compound	symmetry	case	method	remark	result
TiMoSe4	-	As on the Se site (next to 1 Mo and 2 Ti) in a sheet, 12.5% As substitution	v2-sregTM	-	mean density of states in a window of roughly ±0.4 eV centred on EF 0.668 states/eV per atom
CsTi5Se8	C2/m, no. 12	-	PBEsol	-	mean density of states in a window of roughly ±0.4 eV centred on EF 0.656 states/eV per atom
Y3GeC	Cmcm, no. 63	-	HSE06	-	mean density of states in a window of roughly ±0.4 eV centred on EF 0.541 states/eV per atom
Cu2Pd4AuSn	Amm2, no. 38	-	HSE06	-	mean density of states in a window of roughly ±0.4 eV centred on EF 0.263 states/eV per atom; mixing enthalpy with respect to P-6m2 Cu6AuSn and P-6m2 Pd6AuSn -124.5 meV atom⁻¹
MoAl12	Im-3, no. 204	neutral interstitial Al, 52-site supercell	r2SCAN+SOC	doubtful	mean density of states in a window of roughly ±0.4 eV centred on EF 0.300 states/eV per atom
YPdAl5	P4/mmm, no. 123	neutral N interstitial, 28-site supercell	r2SCAN	-	mean density of states in a window of roughly ±0.4 eV centred on EF 0.268 states/eV per atom
Zr2Ni12Si7	P-3, no. 147	Ga on the Si site (6-fold site), sublattice concentration 1/14	HSE06	doubtful: the average over energy may be far from the value at the Fermi level itself, and can even change the other way	mean density of states in a window of roughly ±0.4 eV centred on EF 0.319 states/eV per atom
FePtPdNi	I-4m2, no. 119	-	r2SCAN+rVV10	-	mean density of states in a window of roughly ±0.4 eV centred on EF 0.750 states/eV per atom; spin polarisation of the electronic states near the Fermi level -62.82 %; maximum local spin moment 3.423 μ_B
Ru2Cl5I	Amm2	Sn substituting for Ru, 1 in 8	r2SCAN+rVV10	-	mean density of states in a window of roughly ±0.4 eV centred on EF 0.577 states/eV per atom
Pt4Ag	I4/m, no. 87	-	PBEsol	-	mean density of states in a window of roughly ±0.4 eV centred on EF 1.147 states/eV per atom; isotropic shear modulus μ (Hill approximation) 58.64 GPa; E_VRH 163.0 GPa; c11 303.1 GPa; c12 196.9 GPa; c13 235.3 GPa
Pd3Bi	Pmma	-	r2SCAN	-	mean density of states in a window of roughly ±0.4 eV centred on EF 0.485 states/eV per atom
Ba3Nb2TiO9	P-3m1, no. 164	neutral vacant Ba site (site 1 of 2), 30-site supercell	PBEsol	-	mean density of states in a window of roughly ±0.4 eV centred on EF 0.182 states/eV per atom
Ta2TiMo5	Fmmm, no. 69	-	r2SCAN+D3(BJ)-ATM+SOC	-	mean density of states in a window of roughly ±0.4 eV centred on EF 0.753 states/eV per atom
Mg2Co3Ga	R-3m, no. 166	Rh on the Co site, sublattice concentration 1/12	HSE06	-	mean density of states in a window of roughly ±0.4 eV centred on EF 0.284 states/eV per atom; spin polarisation of the electronic states near the Fermi level -4.88 %; total magnetic moment per cell 19.2 μ_B; maximum local spin moment 1.925 μ_B
alpha-Sn	Fd-3m, no. 227	-	SCAN	-	mean density of states in a window of roughly ±0.4 eV centred on EF 0.095 states/eV per atom
TaNb5V2C4	Pm, no. 6	neutral Ta-on-Nb antisite (site 1 of 5), 24-site supercell	r2SCAN	-	mean density of states in a window of roughly ±0.4 eV centred on EF 0.416 states/eV per atom
Ta4NbMo2C7	Cm	Mn substituting for Mo (site 1 of 2), 1 in 6	HISS	-	mean density of states in a window of roughly ±0.4 eV centred on EF 0.225 states/eV per atom; spin polarisation of the electronic states near the Fermi level 0.96 %; total magnetic moment per cell 4.849 μ_B; maximum local spin moment 4.050 μ_B
Ti6Pt7Al16	Fm-3m, no. 225	Zr on the Ti site, sublattice concentration 1/6	r2SCAN	-	mean density of states in a window of roughly ±0.4 eV centred on EF 0.287 states/eV per atom
LaTi14Se12	Cm, no. 8	-	HSE06	-	mean density of states in a window of roughly ±0.4 eV centred on EF 0.529 states/eV per atom
Hf3Fe2Ni	P4/mmm, no. 123	-	r2SCAN	-	mean density of states in a window of roughly ±0.4 eV centred on EF 0.685 states/eV per atom
FeCo4Ga3	R-3m	neutral Co vacancy (14-fold site), 32-atom cell	PBEsol	-	mean density of states in a window of roughly ±0.4 eV centred on EF 0.609 states/eV per atom; spin polarisation of the electronic states near the Fermi level -4.18 %; total magnetic moment per cell 20 μ_B; maximum local spin moment 2.777 μ_B
Sr2MgPd4Si3	P-4m2, no. 115	neutral interstitial Si, 40-site supercell	PBEsol	-	mean density of states in a window of roughly ±0.4 eV centred on EF 0.465 states/eV per atom
AlB2-type TiB2	-	Al on the Ti site, sublattice concentration 1/8	LDA	-	mean density of states in a window of roughly ±0.4 eV centred on EF 0.140 states/eV per atom
Mg5Pd4In4	P-1, no. 2	-	MS-B86bl	-	mean density of states in a window of roughly ±0.4 eV centred on EF 0.268 states/eV per atom